Within r2SCAN, orthorhombic HoMnB₄ in No. 55 is found to have an elastic constant (C44) of 192 GPa, an elastic constant (C55) of 196 GPa and an elastic constant (C66) of 234 GPa. Within r2SCAN, tetragonal TiIr₈ in No. 139 is found to have an elastic constant (C11) of 642 GPa, an elastic constant (C12) of 148 GPa, an elastic constant (C13) of 256 GPa, an elastic constant (C33) of 533 GPa, an elastic constant (C44) of 249 GPa and an elastic constant (C66) of 158 GPa. Within r2SCAN, triclinic Ba₁₃In₂ in No. 2 is found to have an elastic constant (C45) of 0.2 GPa, an elastic constant (C46) of 1.0 GPa and an elastic constant (C56) of -1.0 GPa. orthorhombic CaMgPd in No. 62 was studied in r2SCAN, where its elastic constant (C44) equals 33.4 GPa, its elastic constant (C55) equals 20.3 GPa and its elastic constant (C66) equals 27.4 GPa. Within r2SCAN, rhombohedral Ba₃Ga₂(HPO₃)₆ in No. 148 is found to have an elastic constant (C11) of 93.7 GPa, an elastic constant (C12) of 35.1 GPa, an elastic constant (C13) of 48.8 GPa, an elastic constant (C33) of 139 GPa, an elastic constant (C44) of 37.9 GPa and an elastic constant (C14) of -1.8 GPa. Y2NiSn in P21/m was studied in r2SCAN, where its elastic constant (C11) equals 140 GPa, its elastic constant (C12) equals 51.0 GPa, its elastic constant (C13) equals 34.4 GPa, its elastic constant (C22) equals 111 GPa, its elastic constant (C23) equals 77.0 GPa and its elastic constant (C33) equals 102 GPa. monoclinic BiMnF₅ in No. 15 was studied in r²SCAN+U (remark: elastically unstable), where its elastic constant (C46) equals -6.8 GPa. Within r2SCAN, Ti4GaC2 in Cmcm is found to have an elastic constant (C44) of 96.4 GPa, an elastic constant (C55) of 146 GPa and an elastic constant (C66) of 168 GPa. Within r2SCAN, tetragonal Cu₂NiAsS₄ in No. 121 is found to have an elastic constant (C11) of 114 GPa, an elastic constant (C12) of 64.1 GPa, an elastic constant (C13) of 62.5 GPa, an elastic constant (C33) of 97.5 GPa, an elastic constant (C44) of 31.0 GPa and an elastic constant (C66) of 38.9 GPa. Mg3FeCr8O16 in P1 was studied in r²SCAN+U, where its elastic constant (C24) equals -15.7 GPa, its elastic constant (C25) equals -0.3 GPa, its elastic constant (C26) equals 0.3 GPa, its elastic constant (C34) equals 4.5 GPa, its elastic constant (C35) equals -2.8 GPa and its elastic constant (C36) equals -0.5 GPa. Within r2SCAN, tetragonal Sr₂ScPt₄Al₃ in No. 115 is found to have an elastic constant (C11) of 133 GPa, an elastic constant (C12) of 64.0 GPa, an elastic constant (C13) of 86.3 GPa, an elastic constant (C33) of 140 GPa, an elastic constant (C44) of 34.1 GPa and an elastic constant (C66) of 15.0 GPa. Within r2SCAN, monoclinic RbOH in No. 11 is found to have an elastic constant (C46) of 0.2 GPa. Within r²SCAN+rVV10, orthorhombic AsS in No. 19 is found to have an elastic constant (C11) of 22.0 GPa, an elastic constant (C12) of 7.3 GPa, an elastic constant (C13) of 6.4 GPa, an elastic constant (C22) of 18.5 GPa, an elastic constant (C23) of 4.0 GPa and an elastic constant (C33) of 11.8 GPa. Within r2SCAN, monoclinic Y₂CrNiSi₂C in No. 8 is found to have an elastic constant (C44) of 108 GPa, an elastic constant (C55) of 72.6 GPa, an elastic constant (C66) of 75.1 GPa, an elastic constant (C15) of 15.6 GPa, an elastic constant (C25) of 6.1 GPa and an elastic constant (C35) of -17.1 GPa. Within r2SCAN, orthorhombic HfCuZnSn in No. 47 is found to have an elastic constant (C11) of 200 GPa, an elastic constant (C12) of 74.1 GPa, an elastic constant (C13) of 92.4 GPa, an elastic constant (C22) of 171 GPa, an elastic constant (C23) of 81.0 GPa and an elastic constant (C33) of 199 GPa. monoclinic CaLaCrSnO₆ in No. 7 was studied in r²SCAN+U, where its elastic constant (C46) equals 1.3 GPa. monoclinic Zr₂TiNi₄P₄ in No. 6 was studied in r2SCAN, where its elastic constant (C46) equals -1.9 GPa. tetragonal HfTiAs in No. 139 was studied in r2SCAN, where its elastic constant (C11) equals 223 GPa, its elastic constant (C12) equals 131 GPa, its elastic constant (C13) equals 94.9 GPa, its elastic constant (C33) equals 278 GPa, its elastic constant (C44) equals 69.2 GPa and its elastic constant (C66) equals 138 GPa. Within r2SCAN, Ca6Ag2Zn in Fmmm is found to have an elastic constant (C11) of 47.5 GPa, an elastic constant (C12) of 18.1 GPa, an elastic constant (C13) of 19.4 GPa, an elastic constant (C22) of 41.7 GPa, an elastic constant (C23) of 18.1 GPa and an elastic constant (C33) of 47.3 GPa. rhombohedral NiAl₂GeO₆ in No. 146 was studied in r²SCAN+U, where its elastic constant (C11) equals 441 GPa, its elastic constant (C12) equals 164 GPa, its elastic constant (C13) equals 127 GPa, its elastic constant (C33) equals 422 GPa, its elastic constant (C44) equals 123 GPa and its elastic constant (C14) equals 11.8 GPa. C6H20Br2N2O2 in P-1 was studied in r²SCAN+rVV10, where its elastic constant (C44) equals 5.8 GPa, its elastic constant (C55) equals 8.8 GPa, its elastic constant (C66) equals 7.5 GPa, its elastic constant (C14) equals 0.3 GPa, its elastic constant (C15) equals -1.6 GPa and its elastic constant (C16) equals 3.1 GPa. Within r2SCAN, CsC2N5 in C2/c is found to have an elastic constant (C44) of 4.3 GPa, an elastic constant (C55) of 6.5 GPa, an elastic constant (C66) of 3.2 GPa, an elastic constant (C15) of 3.2 GPa, an elastic constant (C25) of 0.0 GPa and an elastic constant (C35) of 1.7 GPa. monoclinic PtGeS₄ in No. 10 was studied in r²SCAN+rVV10, where its elastic constant (C46) equals -4.1 GPa. triclinic C₁₂H₁₄N₂O₆P₂Zn in No. 2 was studied in r²SCAN+rVV10, where its elastic constant (C45) equals 3.1 GPa, its elastic constant (C46) equals -4.6 GPa and its elastic constant (C56) equals -0.1 GPa.